- Cr$_7$Al$_2$ in P$\bar{3}$m1, No. 164: PBEsol lowest zone-center optical phonon frequency (negative if imaginary) 162.2 1/cm
- ZrMoN in P4/nmm: SCAN enthalpy of formation -1.3 eV per atom
- InGa$_2$Al$_3$Sb$_6$ in P3m1, No. 156: EV93 average electron effective mass 0.06 m_e
- ZrRuZn2 in P4/mmm: AM05 mean atomic volume 15 Å³ per atom
- CsHgBiF$_6$ in P3, No. 143: AM05 (remark: doubtful: it includes the strain energy of another functional's geometry) enthalpy of formation -2.1 eV per atom
- Rb3Sc2AlSb3H3 in R3: r²SCAN+D3(BJ)-ATM static dielectric constant κ 9
- CuGa3As2Te2 in P-4m2: HSE06 lowest zone-center optical phonon frequency (negative if imaginary) 50.00 1/cm
- Ca2HgSi in Fm-3m: HSE06 (remark: without LO-TO splitting) highest phonon wavenumber at q = 0 (without LO–TO splitting) 186 1/cm
- Zn4SnSiO8 in I-4: rigid-ion Morse (force field) Debye temperature from elastic constants 368.2 K
- L12 CrPt$_3$: LAK net magnetic moment μ 0.8 μB/atom; vs experiment: saturation moment per atom = 0.545 μB (Cu3Au type, 0 K, ordered state)
- Ca$_4$PbTeSe$_4$ in I4/m, No. 87: PET-OMAD-S (machine-learned potential) (remark: without LO-TO splitting) highest phonon wavenumber at q = 0 (without LO–TO splitting) 197 1/cm
- BaLi$_3$ in Pmmm, No. 47: PBEsol+D3(BJ) density of electronic states g(E) within roughly 0.2 eV on either side of the Fermi level 0.713 states/eV per atom, ⟨v$_F$⟩ 3.979 10⁵ m/s